Calculations on the reaction CH3* + H* → CH4(g) (recombinative desorption) at two neighbouring rebonded atoms at a step's foot (Si-CH3 and Ge-H) on rebonded SB-stepped Si(001)-2×1 surface (otherwise bare) (4.73 nm² cell) with r2SCAN+rVV10 (remark: other bonds change too; the steps were kept buckled, though a level form with spins is lower in some methods) yield a zero-point energy correction to the reaction energy to the separated products of 0.00 eV. With r2SCAN+rVV10, we obtain for the reaction GeH4(g) → GeH3* + H* (dissociative adsorption) at two neighbouring rebonded atoms at a step's foot (bare Si and bare Si) on H-covered Si(001)-(2×1) with rebonded SB step edges, apart from the reacting sites (4.73 nm² cell) (remark: other bonds change too; the product isn't quite the equation's) a difference in zero-point energy between the product and the separated reactants (product minus reactants) of 0.00 eV. Calculations on the reaction Zr-O + H2O → Zr-OH + H-O of one molecule with one Zr-O bond in non-crystalline Zr2Al2O7 (at one 2.38 Å bond picked as typical, with the attacked Zr bonded to 7 O, and the leaving O to 1 Al and 3 Zr at angles of 87°, 90° and 129° to the bond) with r2SCAN+rVV10 (remark: a learned potential made the glass; other bonds change too; the molecule splits at another bond first; the attacked bond doesn't fully break) yield a ZPE-corrected minus uncorrected reaction energy (both measured from the free gas and the empty glass) of 0.16 eV. With r2SCAN+rVV10, we obtain for the reaction Si-O + H2 → Si-H + H-O of one molecule with one Si-O bond in non-crystalline HfSiO4 (at one 1.61 Å bond picked as typical, with the attacked Si bonded to 4 O, and the leaving O to 2 Si at an angle of 136° to the bond) (remark: a learned potential made the glass; other bonds change too; the attacked bond doesn't fully break) a ZPE-corrected minus uncorrected reaction energy (both measured from the free gas and the empty glass) of 0.25 eV. With r2SCAN+rVV10, we obtain for the etch step (*N)2(*NH)Si(OH) + HF(g) + HF(g) → (*N)2(*NH)SiF + HF(g) + H2O(g) (HF replacing OH, with a second HF as the proton's relay) on β-Si3N4(0001) with surface group densities of 6.0 nm⁻² for OH and 6.0 nm⁻² for NH (1.50 nm² cell) (remark: the surface is metastable, as it has a lower form) a ΔZPE of reaction (isolated reactants to isolated products) of 0.00 eV. With r2SCAN+rVV10, we obtain for the etch step HF(g) → F (on 1 Al) + H (on 1 O) (HF splitting its H-F bond, starting over Al and O) on bare (0001) surface of α-Al2O3 (1.37 nm² cell) a reaction ZPE change, ΔZPE_rxn (product minus separated reactants) of 0.12 eV. With r2SCAN+rVV10, we obtain for the reaction Si-O + HCl → Si-Cl + H-O of one molecule with one Si-O bond in fluorosilicate glass (SiOF) with 7 atomic percent fluorine (model composition Si36F8O68) (at one 1.59 Å bond picked as typical, with the attacked Si bonded to 1 F and 3 O, and the leaving O to 2 Si at an angle of 153° to the bond) (remark: the glass is a bond-switching model; the attacked bond doesn't fully break) a ZPE-corrected minus uncorrected reaction energy (both measured from the free gas and the empty glass) of 0.15 eV. With r2SCAN+rVV10, we obtain for the etch step *Hf + *OH + HCl(g) → *Hf-Cl + H2O(g) (HCl turning OH into H2O; once the site has reacted with 1 HCl) on pristine monoclinic HfO2(-111) (1.31 nm² cell) (remark: other bonds change too) a ΔZPE of reaction (separated reactants → separated products) of 0.04 eV. With r2SCAN+rVV10, we obtain for the etch step *CuI + *I → CuI2(g) (the Cu is an adatom, and takes I from the terrace) on I-covered Cu(100) (1.0 I atoms per nm² on the terrace) (1.01 nm² cell) (remark: the open-shell product is less sure) a zero-point correction to the reaction energy to the separated products of -0.01 eV. With r2SCAN+rVV10, we obtain for the etch step *WCl3 + *Cl → WCl4(g) (the W is an adatom, and takes Cl from the terrace) on Cl-covered W(110) (5.3 Cl atoms per nm² on the terrace) (1.13 nm² cell) (remark: the open-shell product is less sure) a zero-point correction to the reaction energy to the separated products of -0.05 eV. Calculations on the reaction SiH2(g) → SiH2* (addition to dangling bonds; one Si atom bonds to the bare site) at a bare Si atom on otherwise H-covered (11-20) surface of 4H-SiC (a neighbouring C bears H, 1.07 nm² cell) with r2SCAN+rVV10 (remark: a structure isn't fully relaxed) yield a difference in zero-point energy between the product and the separated reactants (product minus reactants) of 0.12 eV. With r2SCAN+rVV10, we obtain for the etch step *TaO + *Cl → TaOCl(g) (the Ta is an adatom, and takes Cl from the terrace) on Ta(110) with 3.3 Cl per nm² on its terrace (1.23 nm² cell) (remark: the open-shell product is less sure) a zero-point correction to the reaction energy to the separated products of -0.04 eV. With r2SCAN+rVV10, we obtain for the reaction Si2H6(g) → SiH3* + SiH3* (dissociative adsorption; SiH3 goes to the Si atom and SiH3 to the Sn atom) at the two atoms of one dimer (bare Si and bare Sn) on otherwise H-terminated Si(001)-(2×1) (2.36 nm² cell) (remark: one fragment hasn't reached its own site; other bonds change too) a difference in zero-point energy between the product and the separated reactants (product minus reactants) of 0.06 eV. Calculations on the etch step HF(g) → F (on 3 Y) + H (on 1 O) (HF splitting its H-F bond, starting over Y and O) on (111)-oriented bixbyite Y2O3 with a clean surface (1.94 nm² cell) with r2SCAN+rVV10 yield a reaction ZPE change, ΔZPE_rxn (product minus separated reactants) of 0.07 eV. With r2SCAN+rVV10, we obtain for the reaction Br* + H* → HBr(g) (recombinative desorption) at the two atoms of one dimer (Ge-Br and Ge-H) on otherwise uncovered germanium (001) surface with 2×1 periodicity (2.56 nm² cell) a zero-point energy correction to the reaction energy to the separated products of -0.07 eV. Calculations on the etch step *IrF5 + *F → IrF6(g) (the Ir is an adatom, and takes F from the terrace) on F-covered Ir(111) (1.0 F atoms per nm² on the terrace) (1.02 nm² cell) with r2SCAN+rVV10 (remark: the open-shell product is less sure) yield a zero-point correction to the reaction energy to the separated products of 0.03 eV. With r2SCAN+rVV10, we obtain for the etch step *RuOF2 + *F → RuOF3(g) (the Ru is an adatom, and takes F from the terrace) on Ru(0001) with 8.9 F per nm² on its terrace (1.01 nm² cell) (remark: the open-shell product is less sure) a zero-point correction to the reaction energy to the separated products of -0.03 eV. With r2SCAN+rVV10, we obtain for the reaction Si-O + NH3 → Si-NH2 + H-O of one molecule with one Si-O bond in non-crystalline SiO2 (at one 1.63 Å bond picked as typical, with the attacked Si bonded to 4 O, and the leaving O to 2 Si at an angle of 125° to the bond) (remark: a learned potential made the glass; other bonds change too) a ZPE-corrected minus uncorrected reaction energy (both measured from the free gas and the empty glass) of 0.14 eV. Calculations on the etch step Cl2(g) → 2 Cl (each on 1 Ti) (Cl2 breaking its Cl-Cl bond) on clean TiN(100) surface (1.16 nm² cell) with r2SCAN+rVV10 yield a reaction ZPE change, ΔZPE_rxn (product minus separated reactants) of 0.02 eV.